Computed values

SiHCl2(ads) → SiCl2(ads) + H(ads) on the Ru(0001) surface was studied in harmonic transition-state theory on RPBE//rev-vdW-DF2, where its log10 of the forward rate constant in s⁻¹ (200 °C) equals 13.0, its log10 of the forward rate constant in s⁻¹ (300 °C) equals 13.0, its log10 of the forward rate constant in s⁻¹ (400 °C) equals 13.0 and its log10 of the backward rate constant in s⁻¹ (300 °C, per site at unit coverages) equals 11.9.